Relaxed structures from a DFT study of these cases:
- N on Si's site with added H near the interface of SiO2 on Si0.75Ge0.25(001) strained to Si
- N on Si's site near the interface of SiO2 on Si0.75Ge0.25(001) strained to Si

They can include metastable forms and reference structures, such as a clean host or a free molecule. Learned potentials proposed many of the starting structures, and made any amorphous part.

A periodic cell (Ge20H6NO69Si112, charge -1), relaxed in r2SCAN:
208
Lattice="10.8886 0 0 0 10.8886 0 0.5327 0.1803 30.2467" pbc="T T T"
O 2.79 8.219 0.162
O 8.301 2.731 0.257
Si 4.384 4.126 0.638
Si 1.635 7.118 0.606
Si 3.92 9.337 0.636
Si 1.269 1.304 0.715
Si 7.228 1.581 0.771
Si 9.417 3.803 0.845
Si 7.431 7.407 0.774
Si 9.128 9.13 0.759
Si 2.791 5.43 1.854
Si 2.809 0.063 1.981
Si 8.297 5.552 1.983
Si 0.072 8.221 1.983
Si 5.557 8.226 1.961
Si 5.658 2.787 2.065
Si 8.267 10.872 2.11
Si 10.908 2.625 2.184
Si 4.185 1.431 3.347
Si 1.47 4.094 3.333
Si 4.173 6.798 3.274
Si 6.97 4.179 3.41
Si 9.662 6.841 3.406
Si 1.442 9.58 3.356
Si 6.821 9.582 3.428
Si 9.582 1.308 3.536
Si 2.843 2.788 4.738
Si 2.836 8.197 4.672
Ge 5.477 0.052 4.815
Si 8.28 2.788 4.799
Ge 0.107 5.439 4.779
Ge 5.503 5.475 4.763
Si 8.255 8.227 4.75
Ge 0.093 10.849 4.858
Ge 1.48 1.423 6.18
Ge 6.895 1.451 6.2
Si 4.159 4.114 6.184
Si 9.625 4.094 6.207
Ge 1.496 6.867 6.155
Ge 6.889 6.878 6.184
Si 4.111 9.531 6.162
Si 9.569 9.531 6.228
Si 8.261 5.468 7.549
Si 8.255 0.064 7.594
Si 5.516 2.793 7.583
Si 10.978 2.76 7.59
Si 2.83 5.479 7.57
Si 5.474 8.228 7.575
Si 10.96 8.193 7.557
Si 2.805 10.9 7.565
Si 4.149 1.413 8.9
Si 1.491 4.089 8.927
Si 6.907 4.133 8.94
Si 9.61 6.829 8.908
Si 1.422 9.553 8.926
Si 6.865 9.582 8.911
Si 9.591 1.454 8.99
Si 4.115 6.872 8.976
Si 8.237 8.209 10.229
Ge 5.485 0.062 10.307
Si 2.856 2.758 10.32
Ge 10.976 5.432 10.281
Ge 5.508 5.473 10.321
Ge 10.951 10.91 10.333
Si 8.274 2.869 10.392
Si 2.724 8.221 10.368
Ge 1.482 1.414 11.735
Ge 6.858 1.481 11.726
Si 4.175 4.107 11.75
Ge 6.918 6.872 11.702
Si 9.54 9.512 11.658
Si 4.095 9.599 11.699
Si 9.645 4.229 11.835
Ge 1.351 6.804 11.812
Si 5.492 8.268 12.993
Si 8.189 10.88 12.993
Si 11.031 2.804 13.115
Si 2.835 5.436 13.138
Si 10.591 8.017 13.136
Si 5.57 2.869 13.203
Si 8.423 5.787 13.22
Si 2.77 10.874 13.168
N 9.205 7.228 14.011
Si 9.613 1.315 14.264
Si 1.318 9.289 14.34
Si 4.242 6.892 14.386
Si 6.863 9.528 14.397
Si 7.111 4.241 14.544
Si 4.177 1.43 14.566
Si 1.494 4.12 14.559
Si 8.431 8.106 15.422
Si 10.928 10.746 15.558
Si 8.443 2.664 15.774
Ge 5.778 5.75 15.843
Si 2.748 8.069 15.76
Ge 10.971 5.506 15.909
Ge 5.564 10.9 15.897
Si 3.035 2.969 15.961
O 1.153 0.812 16.286
Si 9.474 9.615 16.935
Si 7.344 1.071 17.12
Si 10.201 3.567 17.054
Si 4.273 4.554 17.097
Si 3.976 9.54 17.076
Si 1.85 6.4 17.205
Si 0.884 1.92 17.445
Ge 7.12 7.169 17.354
O 2.397 2.533 17.469
O 8.339 10.691 17.493
O 3.159 5.558 17.772
H 3.113 10.429 17.906
O 5.136 3.815 18.266
O 10.027 8.811 18.26
O 6.942 1.876 18.499
H 9.768 3.787 18.453
O 1.219 7.135 18.536
Si 5.479 8.528 18.515
O 0.415 1.094 18.768
Si 6.432 3.308 19.069
O 7.624 4.412 19.088
Si 10.69 7.602 19.127
O 9.672 6.331 19.207
Si 8.08 5.969 19.309
O 6.006 9.851 19.376
O 4.945 7.486 19.695
Si 10.976 1.218 20.334
O 5.93 3.092 20.583
O 11.018 8.162 20.618
O 9.38 1.187 20.691
O 0.729 2.6 20.847
O 4.676 0.793 20.938
O 7.771 6.27 20.905
Si 5.678 10.415 20.86
O 0.727 10.78 21.024
O 3.322 2.994 21.19
Si 4.654 7.658 21.283
Si 4.771 2.341 21.41
O 7.056 10.928 21.513
O 1.64 4.971 21.589
O 3.122 7.244 21.622
Si 10.923 9.434 21.597
Si 1.838 3.351 21.736
O 4.971 9.202 21.684
Si 8.61 0.275 21.799
O 9.345 9.723 21.85
O 5.586 6.7 22.187
Si 7.072 6.101 22.357
Si 2.4 6.082 22.484
O 7.011 4.554 22.861
O 5.245 2.514 22.958
O 0.75 9.143 23.009
O 8.739 0.986 23.241
O 1.582 2.823 23.243
O 3.526 5.256 23.31
O 7.797 6.954 23.541
O 1.423 6.709 23.605
Si 6.219 3.496 23.806
H 2.009 3.257 23.988
Si 0.704 8.036 24.172
O 10.09 7.653 24.554
Si 8.108 1.218 24.7
O 7.22 2.568 24.672
O 5.34 4.336 24.881
Si 3.941 5.13 24.855
Si 8.605 7.198 24.919
O 7.212 10.812 25.136
O 2.744 4.255 25.531
O 4.084 6.583 25.537
O 1.418 8.614 25.486
O 9.348 1.447 25.717
O 8.664 5.799 25.755
O 7.975 8.375 25.857
O 5.457 8.84 25.941
Si 6.905 9.565 26.134
H 2.837 10.612 26.119
O 0.765 2.724 26.373
Si 4.566 7.667 26.639
Si 2.159 9.431 26.664
Si 10.167 2.244 26.85
Si 2.041 3.601 26.832
O 9.352 3.606 27.211
Si 8.96 5.185 27.223
O 3.27 8.398 27.285
O 3.127 2.646 27.549
O 6.933 10.194 27.64
O 5.309 4.163 27.651
O 5.43 6.843 27.747
O 1.635 4.797 27.833
O 1.081 9.929 27.773
O 10.188 6.036 27.889
O 5.365 1.454 27.969
O 10.368 1.191 28.072
O 7.619 5.357 28.103
Si 4.573 2.836 28.243
Si 6.03 5.456 28.34
Si 6.154 0.24 28.716
Si 0.57 5.553 28.784
Si 11.031 10.774 28.789
O 9.912 9.78 29.425
O 1.357 6.764 29.511
O 5.102 10.203 29.534
H 7.675 7.359 29.585
O 7.213 0.953 29.702
O 4.412 3.137 29.829
O 10.881 4.491 29.848
O 5.741 5.388 29.94
H 2.328 2.456 29.999
O 0.99 0.366 30.073

A periodic cell (Ge20H6NO69Si112, net moment 1 μB), relaxed in r2SCAN:
208
Lattice="10.8886 0 0 0 10.8886 0 0.5327 0.1803 30.2467" pbc="T T T"
O 2.811 8.176 0.172
O 8.321 2.683 0.26
Si 4.408 4.096 0.634
Si 1.659 7.077 0.621
Si 3.936 9.298 0.641
Si 1.285 1.258 0.72
Si 7.243 1.54 0.775
Si 9.44 3.752 0.845
Si 7.453 7.357 0.77
Si 9.143 9.085 0.758
Si 2.816 5.387 1.86
Si 2.821 0.014 1.986
Si 8.315 5.497 1.975
Si 0.088 8.175 1.99
Si 5.578 8.178 1.954
Si 5.672 2.744 2.064
Si 8.282 10.823 2.111
Si 0.039 2.577 2.188
Si 4.205 1.377 3.344
Si 1.494 4.041 3.33
Si 4.199 6.751 3.275
Si 6.991 4.125 3.409
Si 9.684 6.772 3.397
Si 1.463 9.53 3.363
Si 6.842 9.522 3.425
Si 9.604 1.251 3.534
Si 2.858 2.729 4.731
Si 2.86 8.143 4.673
Si 8.275 8.151 4.734
Si 8.299 2.727 4.794
Ge 0.125 5.37 4.78
Ge 5.523 5.418 4.76
Ge 5.493 10.876 4.808
Ge 0.11 10.793 4.86
Ge 1.516 6.805 6.142
Ge 1.499 1.367 6.181
Ge 6.919 1.376 6.189
Si 9.647 4.016 6.21
Si 4.173 4.053 6.17
Ge 6.913 6.812 6.181
Si 9.598 9.438 6.204
Si 4.136 9.47 6.17
Si 8.289 5.402 7.54
Si 5.528 2.723 7.553
Si 10.988 2.674 7.608
Si 2.841 5.416 7.553
Si 10.992 8.123 7.554
Si 5.502 8.158 7.58
Si 2.819 10.838 7.562
Si 8.274 10.838 7.554
Si 4.165 1.353 8.883
Si 6.928 4.046 8.899
Si 1.488 4.051 8.918
Si 9.638 6.763 8.903
Si 1.456 9.477 8.935
Si 6.904 9.502 8.922
Si 9.615 1.278 8.961
Si 4.129 6.799 8.963
Si 2.858 2.712 10.278
Si 8.264 2.683 10.278
Ge 5.537 5.395 10.279
Ge 10.986 5.389 10.309
Si 8.292 8.134 10.251
Ge 5.499 10.878 10.28
Si 2.765 8.16 10.377
Ge 10.967 10.766 10.389
Ge 1.513 1.352 11.697
Ge 6.852 1.393 11.713
Si 4.189 4.047 11.698
Si 9.622 4.001 11.666
Ge 6.945 6.79 11.672
Si 4.156 9.538 11.71
Ge 1.371 6.786 11.839
Si 9.573 9.351 11.789
Si 11.019 2.721 13.049
Si 8.271 5.336 12.989
Si 5.584 8.216 13.003
Si 8.207 10.817 12.982
Si 2.911 5.437 13.071
Si 2.847 10.891 13.138
Si 5.502 2.768 13.167
Si 10.777 7.984 13.38
Si 9.596 1.276 14.243
Si 1.475 4.153 14.39
Si 4.28 6.888 14.376
Si 7.006 9.424 14.425
Si 1.418 9.457 14.366
Si 6.955 4.129 14.483
Si 4.157 1.406 14.575
N 9.952 7.201 14.808
Si 10.938 10.831 15.624
Si 8.371 2.669 15.671
Ge 11.003 5.714 15.684
Si 8.643 8.13 15.674
Si 2.868 8.22 15.707
Ge 5.807 5.763 15.839
Si 2.982 3.041 15.944
Ge 5.655 10.888 15.864
O 1.027 1.09 16.267
Si 10.016 3.842 16.843
Si 7.324 1.171 17.135
Si 4.213 4.647 17.068
Si 1.829 6.675 17.101
Si 4.075 9.607 17.106
Si 9.489 9.779 17.099
Si 0.746 2.213 17.406
Ge 7.153 7.171 17.388
O 2.282 2.756 17.467
O 2.994 5.633 17.597
O 8.363 10.873 17.613
H 3.171 10.528 17.858
H 9.561 4.182 18.198
O 5.013 4.002 18.335
O 6.801 2.022 18.43
O 1.139 7.271 18.446
O 10.007 8.995 18.45
Si 5.534 8.572 18.562
O 11.046 1.421 18.695
Si 6.319 3.424 19.089
O 7.553 4.482 19.148
O 9.651 6.432 19.235
Si 10.666 7.705 19.193
Si 8.062 6.025 19.372
O 6.052 9.887 19.427
O 4.987 7.507 19.705
Si 10.86 1.348 20.299
O 5.839 3.136 20.589
O 9.287 1.288 20.728
O 11.085 8.189 20.677
O 0.654 10.86 20.845
O 4.644 0.812 20.943
O 0.657 2.681 20.864
Si 5.664 10.449 20.906
O 7.782 6.322 20.96
O 3.249 2.993 21.224
Si 4.661 7.672 21.296
Si 4.707 2.36 21.433
O 1.605 5.022 21.591
O 3.126 7.255 21.577
Si 10.924 9.535 21.559
O 7.016 10.976 21.593
O 4.955 9.22 21.697
Si 8.578 0.322 21.834
Si 1.777 3.403 21.766
O 9.335 9.78 21.783
O 5.58 6.716 22.211
Si 7.065 6.117 22.405
Si 2.369 6.141 22.475
O 6.997 4.559 22.867
O 5.207 2.531 22.968
O 0.754 9.32 22.983
O 8.754 0.975 23.293
O 1.495 2.888 23.268
O 3.468 5.305 23.324
O 1.391 6.844 23.541
O 7.789 6.962 23.583
Si 6.194 3.505 23.814
H 1.944 3.293 24.018
Si 0.698 8.178 24.127
O 10.075 7.803 24.496
Si 8.083 1.216 24.736
O 7.188 2.564 24.672
O 5.314 4.364 24.869
Si 3.904 5.141 24.861
Si 8.642 7.244 24.93
O 7.182 10.807 25.151
O 1.436 8.718 25.44
O 2.723 4.231 25.519
O 4.037 6.582 25.563
O 8.79 5.842 25.746
O 9.303 1.451 25.769
O 7.974 8.377 25.889
O 5.447 8.82 25.954
Si 6.89 9.555 26.151
H 2.871 10.666 26.174
O 0.755 2.692 26.385
Si 4.536 7.666 26.658
Si 2.163 9.48 26.665
Si 2.03 3.579 26.83
Si 10.153 2.245 26.882
O 9.365 3.627 27.227
Si 8.984 5.209 27.226
O 3.243 8.415 27.286
O 3.124 2.634 27.548
O 5.305 4.148 27.646
O 6.926 10.177 27.655
O 1.622 4.785 27.816
O 5.38 6.833 27.775
O 1.061 9.948 27.76
O 5.363 1.437 27.975
O 7.6 5.388 28.033
O 10.183 6.042 27.958
O 10.35 1.198 28.113
Si 4.571 2.821 28.241
Si 6.021 5.447 28.328
Si 6.147 0.223 28.725
Si 0.581 5.524 28.804
Si 11.018 10.767 28.799
O 9.913 9.752 29.429
O 1.385 6.72 29.532
O 5.098 10.183 29.544
H 7.701 7.308 29.581
O 7.212 0.926 29.711
O 4.414 3.119 29.828
O 10.917 4.438 29.859
O 5.775 5.35 29.937
H 2.353 2.401 30
O 0.984 0.33 30.091

A periodic cell (Ge20H6NO69Si112, charge +1), relaxed in r2SCAN:
208
Lattice="10.8886 0 0 0 10.8886 0 0.5327 0.1803 30.2467" pbc="T T T"
O 2.819 8.197 0.179
O 8.328 2.712 0.272
Si 4.416 4.111 0.633
Si 1.664 7.097 0.615
Si 3.945 9.318 0.645
Si 1.292 1.277 0.719
Si 7.252 1.561 0.774
Si 7.463 7.377 0.782
Si 9.153 9.105 0.765
Si 9.449 3.779 0.853
Si 2.824 5.408 1.857
Si 2.831 0.037 1.99
Si 8.33 5.525 1.994
Si 0.1 8.197 1.992
Si 5.587 8.201 1.961
Si 5.683 2.766 2.068
Si 8.293 10.848 2.113
Si 0.051 2.6 2.191
Si 4.216 1.404 3.349
Si 1.507 4.066 3.332
Si 4.207 6.772 3.275
Si 7.001 4.149 3.415
Si 9.701 6.807 3.414
Si 1.472 9.552 3.364
Si 6.853 9.55 3.43
Si 9.613 1.277 3.535
Si 2.875 2.76 4.737
Si 2.872 8.168 4.672
Si 8.291 8.194 4.748
Si 8.313 2.755 4.798
Ge 0.149 5.4 4.788
Ge 5.534 5.446 4.762
Ge 5.509 10.908 4.815
Ge 0.12 10.819 4.86
Ge 1.51 1.393 6.175
Ge 6.932 1.413 6.198
Si 9.663 4.048 6.209
Si 4.193 4.082 6.182
Ge 1.544 6.83 6.157
Ge 6.927 6.842 6.178
Si 4.148 9.496 6.164
Si 9.605 9.492 6.226
Si 8.301 5.429 7.537
Si 11 8.152 7.548
Si 11.008 2.708 7.602
Si 5.55 2.759 7.572
Si 2.88 5.447 7.579
Si 5.52 8.193 7.572
Si 2.834 10.868 7.553
Si 8.289 10.907 7.592
Si 4.178 1.38 8.881
Si 1.515 4.064 8.916
Si 6.955 4.088 8.924
Si 9.646 6.792 8.895
Si 1.464 9.506 8.914
Si 6.903 9.542 8.917
Si 9.628 1.377 9.005
Si 4.191 6.831 8.989
Si 8.286 8.163 10.227
Si 2.885 2.734 10.287
Ge 5.607 5.435 10.341
Ge 11 5.404 10.28
Si 2.789 8.197 10.345
Ge 5.509 10.918 10.287
Si 8.295 2.803 10.371
Ge 10.984 10.812 10.359
Ge 1.52 1.363 11.687
Ge 6.87 1.434 11.717
Si 4.22 4.071 11.706
Si 9.562 9.407 11.723
Si 4.142 9.567 11.694
Si 9.668 4.16 11.797
Ge 1.414 6.782 11.773
Ge 7.027 6.847 11.76
Si 11.027 2.717 13.045
Si 5.544 8.236 12.987
Si 8.199 10.828 12.978
Si 2.909 5.436 13.068
Si 2.81 10.87 13.136
Si 5.56 2.827 13.176
Si 10.719 7.934 13.211
Si 8.498 5.653 13.285
Si 9.588 1.288 14.235
Si 1.523 4.082 14.376
Si 4.269 6.884 14.37
N 9.576 6.871 14.39
Si 1.332 9.363 14.352
Si 6.929 9.459 14.396
Si 7.032 4.212 14.539
Si 4.173 1.406 14.553
Si 8.484 8.051 15.567
Si 10.898 10.789 15.585
Si 8.36 2.638 15.698
Ge 11.009 5.531 15.674
Si 2.839 8.192 15.695
Si 3.004 2.98 15.945
Ge 5.762 5.764 15.869
Ge 5.601 10.88 15.868
O 1.037 0.973 16.273
Si 10.035 3.717 16.9
Si 9.465 9.682 17.014
Si 7.294 1.109 17.125
Si 4.191 4.597 17.073
Si 1.809 6.647 17.083
Si 4.016 9.602 17.104
Si 0.778 2.095 17.418
Ge 7.087 7.166 17.409
O 2.307 2.652 17.454
O 8.307 10.75 17.514
O 2.934 5.562 17.566
H 3.106 10.518 17.848
O 5.004 3.943 18.322
H 9.626 4.116 18.253
O 6.813 1.967 18.43
O 1.102 7.21 18.421
O 9.961 8.9 18.359
Si 5.473 8.571 18.573
O 11.068 1.327 18.706
Si 6.316 3.373 19.082
O 7.539 4.448 19.1
O 9.621 6.373 19.205
Si 10.627 7.651 19.166
Si 8.033 5.987 19.367
O 6.003 9.884 19.419
O 4.928 7.5 19.701
Si 10.873 1.301 20.318
O 5.848 3.103 20.584
O 11.04 8.167 20.633
O 9.296 1.25 20.726
O 0.675 2.644 20.847
O 7.757 6.287 20.946
Si 5.648 10.434 20.917
O 0.662 10.815 20.865
O 4.633 0.798 20.959
O 3.258 2.992 21.213
Si 4.629 7.656 21.306
Si 4.707 2.347 21.444
O 1.594 4.995 21.601
O 3.096 7.239 21.595
Si 10.914 9.49 21.562
O 7.017 10.946 21.575
O 4.941 9.2 21.7
Si 8.576 0.295 21.84
Si 1.782 3.377 21.766
O 9.329 9.751 21.795
O 5.563 6.693 22.191
Si 7.047 6.098 22.404
Si 2.357 6.109 22.496
O 6.988 4.542 22.86
O 5.208 2.52 22.973
O 0.763 9.249 22.966
O 8.746 0.963 23.29
O 1.508 2.843 23.26
O 3.474 5.282 23.325
O 1.38 6.792 23.574
O 7.766 6.952 23.575
Si 6.194 3.493 23.823
H 1.936 3.253 24.02
Si 0.685 8.136 24.138
O 10.053 7.782 24.478
Si 8.089 1.211 24.741
O 7.194 2.558 24.675
O 5.318 4.356 24.876
Si 3.908 5.134 24.868
Si 8.621 7.231 24.926
O 7.188 10.803 25.155
O 2.725 4.231 25.527
O 1.405 8.695 25.452
O 4.048 6.582 25.554
O 8.771 5.831 25.743
O 9.315 1.452 25.764
O 7.963 8.368 25.885
O 5.441 8.831 25.959
H 2.855 10.649 26.14
Si 6.888 9.555 26.156
O 0.758 2.701 26.393
Si 4.535 7.668 26.655
Si 2.152 9.471 26.659
Si 2.035 3.584 26.841
Si 10.156 2.25 26.884
O 9.36 3.627 27.231
Si 8.983 5.21 27.225
O 3.235 8.409 27.279
O 3.129 2.64 27.56
O 5.309 4.157 27.651
O 6.933 10.181 27.66
O 1.632 4.793 27.827
O 5.381 6.841 27.773
O 1.068 9.956 27.764
O 10.189 6.046 27.944
O 5.375 1.448 27.977
O 7.606 5.399 28.045
O 10.35 1.205 28.117
Si 4.579 2.829 28.245
Si 6.025 5.459 28.329
Si 6.16 0.236 28.726
Si 0.586 5.542 28.8
Si 11.027 10.778 28.801
O 9.923 9.765 29.438
O 1.387 6.743 29.53
H 7.713 7.316 29.595
O 5.111 10.202 29.553
O 7.225 0.943 29.713
O 4.427 3.126 29.836
O 10.92 4.47 29.869
O 5.778 5.368 29.94
H 2.36 2.425 30.005
O 0.993 0.347 30.093

A periodic cell (Ge20H6NO69Si112, net moment 1 μB), relaxed in r2SCAN:
208
Lattice="10.8886 0 0 0 10.8886 0 0.5327 0.1803 30.2467" pbc="T T T"
O 2.8 8.225 0.161
O 8.31 2.739 0.262
Si 4.395 4.129 0.638
Si 1.644 7.123 0.597
Si 3.925 9.344 0.638
Si 1.273 1.311 0.717
Si 7.237 1.587 0.769
Si 7.442 7.41 0.779
Si 9.137 9.133 0.759
Si 9.424 3.81 0.853
Si 2.801 5.437 1.847
Si 2.814 0.07 1.983
Si 8.306 5.56 1.995
Si 0.085 8.227 1.976
Si 5.566 8.235 1.961
Si 5.669 2.793 2.064
Si 8.28 10.879 2.106
Si 10.919 2.633 2.189
Si 4.198 1.44 3.344
Si 1.486 4.103 3.33
Si 4.182 6.804 3.27
Si 6.969 4.19 3.413
Si 9.691 6.846 3.404
Si 1.45 9.584 3.354
Si 6.836 9.59 3.425
Si 9.59 1.313 3.535
Si 2.859 2.801 4.734
Si 2.849 8.204 4.665
Si 8.278 8.231 4.734
Ge 5.499 0.069 4.811
Si 8.296 2.809 4.787
Ge 0.14 5.45 4.785
Ge 5.496 5.479 4.771
Ge 0.101 10.852 4.855
Si 4.133 9.536 6.141
Ge 1.493 1.433 6.161
Ge 6.909 1.488 6.189
Si 4.147 4.126 6.209
Si 9.648 4.104 6.196
Ge 1.534 6.873 6.173
Ge 6.925 6.869 6.156
Si 9.581 9.529 6.224
Si 8.285 5.468 7.542
Si 5.517 8.226 7.525
Si 2.825 10.912 7.532
Si 8.273 0.095 7.563
Si 5.535 2.826 7.59
Si 10.997 2.769 7.576
Si 2.838 5.487 7.638
Si 10.972 8.181 7.554
Si 6.864 9.622 8.844
Si 4.149 1.439 8.87
Si 9.61 6.828 8.918
Si 1.453 9.552 8.879
Si 9.622 1.459 8.968
Si 1.423 4.107 8.983
Si 6.949 4.146 8.962
Si 4.241 6.869 8.977
Si 8.269 8.303 10.147
Si 2.88 2.798 10.298
Si 2.805 8.219 10.265
Ge 5.466 10.942 10.254
Ge 11.002 10.925 10.287
Si 8.277 2.821 10.391
Ge 10.837 5.389 10.407
Ge 5.678 5.542 10.422
Ge 1.484 6.777 11.644
Si 9.603 9.526 11.601
Si 4.073 9.623 11.649
Ge 1.529 1.411 11.685
Ge 6.867 1.395 11.684
Si 4.263 4.11 11.71
Ge 7.063 7.113 11.789
Si 9.5 4.091 12.023
Si 10.763 7.951 12.924
Si 5.464 8.358 12.981
Si 8.209 10.819 12.982
Si 11.035 2.7 13.092
Si 5.608 2.812 13.148
Si 2.904 5.442 13.059
Si 2.772 10.873 13.142
N 8.61 4.88 13.393
Si 8.759 6.663 13.564
Si 9.634 1.224 14.263
Si 4.296 6.88 14.336
Si 1.321 9.259 14.285
Si 1.537 4.077 14.402
Si 7.294 4.111 14.366
Si 6.822 9.562 14.434
Si 4.184 1.421 14.522
Si 8.201 8.016 15.596
Si 10.896 10.644 15.554
Si 8.431 2.56 15.748
Ge 5.905 5.669 15.671
Si 2.798 8.089 15.689
Si 3.026 2.955 15.916
Ge 11.125 5.352 15.901
Ge 5.532 10.929 15.935
O 1.083 0.741 16.309
Si 9.413 9.549 16.943
Si 10.136 3.521 17.023
Si 4.34 4.529 16.959
Si 3.932 9.562 17.079
Si 7.328 1.04 17.162
Si 1.922 6.478 17.155
Si 0.855 1.889 17.431
O 2.357 2.524 17.398
Ge 6.945 7.102 17.452
O 8.329 10.665 17.527
O 3.239 5.587 17.6
H 3.009 10.443 17.846
O 5.186 3.833 18.161
O 10.029 8.768 18.247
H 9.725 3.827 18.405
O 6.948 1.873 18.522
O 1.214 7.085 18.497
Si 5.348 8.5 18.567
O 0.381 1.132 18.778
Si 6.414 3.309 19.063
O 7.624 4.394 19.131
Si 10.687 7.562 19.119
O 9.647 6.306 19.178
Si 8.055 5.957 19.344
O 5.941 9.804 19.405
O 4.761 7.49 19.731
Si 10.944 1.198 20.355
O 5.829 3.113 20.541
O 11.033 8.122 20.596
O 9.346 1.137 20.691
O 4.666 0.778 20.944
O 0.671 2.578 20.896
O 7.756 6.294 20.923
Si 5.644 10.384 20.896
O 0.713 10.745 20.994
O 3.259 2.949 21.209
Si 4.566 7.65 21.337
Si 4.723 2.329 21.412
O 7.042 10.865 21.525
O 1.596 4.945 21.629
Si 10.928 9.394 21.586
O 3.045 7.244 21.707
O 4.922 9.187 21.729
Si 8.597 0.216 21.809
Si 1.79 3.325 21.783
O 9.346 9.669 21.834
O 5.537 6.67 22.168
Si 7.031 6.098 22.368
Si 2.343 6.051 22.546
O 6.992 4.541 22.832
O 5.23 2.509 22.943
O 0.772 9.098 22.984
O 8.741 0.924 23.248
O 1.547 2.799 23.289
O 3.493 5.227 23.333
O 7.724 6.95 23.564
O 1.361 6.659 23.671
Si 6.212 3.484 23.792
H 1.988 3.224 24.032
Si 0.665 8.025 24.181
O 10.025 7.7 24.502
O 7.223 2.55 24.635
Si 8.105 1.196 24.7
O 5.346 4.326 24.873
Si 3.939 5.109 24.873
Si 8.57 7.201 24.922
O 7.198 10.802 25.146
O 4.083 6.569 25.538
O 1.357 8.613 25.499
O 2.755 4.225 25.552
O 9.34 1.445 25.715
O 8.682 5.8 25.744
O 7.943 8.359 25.88
O 5.431 8.846 25.951
Si 6.883 9.56 26.148
H 2.823 10.59 26.089
O 0.759 2.714 26.384
Si 4.547 7.663 26.642
Si 2.136 9.427 26.658
Si 10.156 2.243 26.853
Si 2.035 3.587 26.852
O 9.344 3.607 27.21
Si 8.958 5.187 27.219
O 3.239 8.383 27.274
O 3.115 2.632 27.58
O 5.287 4.171 27.653
O 6.926 10.192 27.651
O 1.629 4.795 27.837
O 5.41 6.849 27.757
O 1.083 9.948 27.778
O 10.182 6.035 27.896
O 5.373 1.463 27.968
O 10.348 1.193 28.08
O 7.606 5.366 28.082
Si 4.569 2.836 28.251
Si 6.021 5.461 28.335
Si 6.156 0.25 28.72
Si 0.569 5.558 28.786
Si 11.027 10.784 28.793
O 9.916 9.78 29.428
O 1.362 6.771 29.506
O 5.101 10.22 29.542
H 7.69 7.349 29.591
O 7.219 0.96 29.704
O 4.423 3.132 29.84
O 10.888 4.506 29.864
O 5.75 5.389 29.94
H 2.336 2.464 30.006
O 0.98 0.381 30.081
